a Ge dangling bond (backed by three Ge) near the interface of GeO2 on Ge(001), 1.5 Å into the Ge from interface 2, total charge +1, reaction: Ge-H + H in a bond of the channel → bare Ge + H2 by r2SCAN meta-GGA (remark: one path at one site in one model; an end point may not be fully relaxed; more than one step, with one saddle converged; not checked against measurements) -> energy of the transition state relative to the neutral dangling bond alone, H2 in the gas and a hole at the valence edge of Ge 1.12 eV